Calculated properties

rhombohedral TiNi₃Au₂ in R3m, #160 by r²SCAN -> net spin moment 0.0 μB per atom
monoclinic LaCoO₃ in C2/c, #15 by r2SCAN+U -> ρ_calc 7.31 g/cm^3, decomposition energy (negative if stable) -29 meV/atom [measured: LaCoO3 (perovskite, R-3c): density = 7.3 g/cm³ (from unit-cell volume)]